{"compound": "titanium-doped ZrO2 in the polar Pca2_1 phase, Ti on 12.5% of cation sites", "system": "σ = 0, Zr28Ti4O64 SQS (one configuration), lowest path found for P reversal of 32 f.u., no constraint on the path", "method": "HSE06 on r²SCAN+rVV10 geometries", "calculated band gap E_g (at the transition state) [eV]": 4.95}
{"compound": "rocksalt MgO", "system": "(001) film at 0% biaxial strain, space group Fm-3m", "method": "DD-PBE0 on r²SCAN+rVV10 geometries", "remark": "not checked against measurements", "calculated band gap E_g [eV]": 8.11}
{"compound": "La-doped wurtzite Al0.83Sc0.17N with La on 16.7% of cation sites", "system": "σ = 0, single SQS configuration, Al32Sc8La8N48", "method": "HSE06 on r²SCAN+rVV10 geometries", "remark": "this method missed its lab check", "calculated band gap E_g (counting any defect levels) [eV]": 3.31}
{"compound": "held-flat layered hexagonal AlN with O on the anion sublattice (12.5% of sites) and compensating vacancies on the cation sublattice (4.17% of sites)", "system": "Al46N42O6 supercell, zero stress", "method": "HSE06 on r²SCAN+rVV10 geometries", "remark": "this method missed its lab check", "calculated band gap E_g (counting any defect levels) [eV]": 4.81}
{"compound": "wurtzite GaN, 180° domain wall, (11-20) wall plane", "system": "armchair-type inversion domain boundary, (0001) biaxial strain -2%", "method": "HSE06 on r²SCAN+rVV10 geometries", "remark": "not checked against measurements; small changes of the gap are unreliable", "calculated band gap E_g (of a single domain, on the supercell's k-mesh) [eV]": 3.31, "calculated band gap E_g (with the walls, on the supercell's k-mesh) [eV]": 3.41, "valence-band edge shift with respect to the single domain [eV]": -0.03, "conduction-band edge shift relative to a single domain [eV]": 0.07}
{"compound": "layered hexagonal (held flat) Ga0.75Sc0.25N with La on 4.17% of the cation sites", "system": "stress-free, one quasi-random Ga34Sc12La2N48 cell", "method": "HSE06 on r²SCAN+rVV10 geometries", "remark": "this method missed its lab check", "calculated band gap E_g (counting any defect levels) [eV]": 2.50}
{"compound": "silicon-doped ZrO2 in the polar Pca2_1 phase, Si on 6.25% of cation sites", "system": "σ = 0, single SQS configuration, Zr30Si2O64", "method": "DFT-LDA", "remark": "not checked against measurements", "calculated band gap E_g (counting any defect levels) [eV]": 3.77}
{"compound": "layered hexagonal (held flat) AlN with Dy on 16.7% of the cation sites", "system": "stress-free, one quasi-random Al40Dy8N48 cell", "method": "r2SCAN meta-GGA", "remark": "the same calculation in HSE06 missed its lab check; 4f levels left out", "calculated band gap E_g (counting any defect levels) [eV]": 2.71}
{"compound": "monoclinic (P21/c) HfO2 with Lu on 6.25% of the cation sites and compensating vacancies on 1.56% of the O sites", "system": "stress-free, one quasi-random Hf30Lu2O63 cell", "method": "r²SCAN+rVV10", "remark": "not checked against measurements", "calculated band gap E_g (counting any defect levels) [eV]": 4.01}
{"compound": "ZrO2:Sr (Pca2₁, 3.12% cation-site substitution, 1.56% of O sites vacant for charge balance)", "system": "lattice-matched to the polar phase's (001) plane under -1% biaxial strain, own minimum-energy orientation, cation disorder from a single Zr31SrO63 SQS", "method": "HSE06 on r²SCAN+rVV10 geometries", "remark": "not checked against measurements", "calculated band gap E_g (counting any defect levels) [eV]": 5.12}
{"compound": "6.25 cat% Sr-doped polar orthorhombic ZrO2 (Pca21) with charge-compensating vacancies on 3.12% of the oxygen sites and dopants sequentially filling neighboring cation layers perpendicular to the c axis", "system": "Zr30Sr2O62 supercell, zero stress", "method": "HSE06 hybrid DFT", "remark": "not checked against measurements", "calculated band gap E_g (counting any defect levels) [eV]": 5.19}
{"compound": "hexagonal GaN (layered, basal planes fixed flat) with site occupancies of 8.33% Be (cation) and 8.33% O (anion)", "system": "σ = 0, single SQS configuration, Ga44Be4N44O4", "method": "HSE06 on r²SCAN+rVV10 geometries", "remark": "this method missed its lab check", "calculated band gap E_g (counting any defect levels) [eV]": 2.87}